Computed values

Within r²SCAN, the (130) facet of N4 Ta2 Y1 in Cmcm is found to have a surface energy of 1.44 J/m².

Mg1 O18 V13 in P1 was studied in Meep, on r²SCAN+U with the gap of HSE06, where its wire-grid extinction ratio at 193 nm equals 15.2 dB and its wire-grid transmittance at 193 nm equals 44 %.

Cd6 La2 Sn3 in P6̄2m was studied in r²SCAN, where its energy of formation equals -0.41 eV per atom.

Within G₀W₀@r²SCAN, Al1 Au2 Ca1 in Pnma is found to have a lifetime of electrons at 2 eV by G0W0 of 7.7 fs, an inelastic mean free path of electrons at 2 eV by G0W0 of 3.4 nm, an inelastic mean free path of electrons at 5 eV by G0W0 of 0.5 nm, a lifetime of holes at 2 eV by G0W0 of 5.3 fs and an inelastic mean free path of holes at 2 eV by G0W0 of 3.3 nm.

chalcopyrite BeSiP₂ was studied in HSE, where its lattice thermal conductivity along a at 300 K by the Boltzmann equation in HSE06 equals 136.34 W/(m K), its lattice thermal conductivity along b at 300 K by the Boltzmann equation in HSE06 equals 136.34 W/(m K), its lattice thermal conductivity along c at 300 K by the Boltzmann equation in HSE06 equals 143.27 W/(m K), its free path beyond which half of the heat is carried at 300 K by the Boltzmann equation in HSE06 equals 796.8 nm, its mean lattice thermal conductivity with one isotope of each element at 300 K by the Boltzmann equation in HSE06 equals 141.17 W/(m K) and its share of the heat-carrying phonons' scattering that is by four-phonon collisions at 300 K by the Boltzmann equation in HSE06 equals 5.3 %.

Li1 Mn1 Rb1 Te2 in I4̄m2 was studied in Boltzmann equation in r²SCAN+rVV10, where its mean width of the phonons, as a share of their frequency, in r2SCAN with dispersion forces at 300 K equals 2.0 %.

Within r²SCAN, Y2Rh3Ga5 in Ibam is found to have a net moment of 0.00 μB per atom.

MgMnPd6 in I4mm was studied in r²SCAN, where its shear modulus equals 49 GPa and its Young's modulus equals 132 GPa.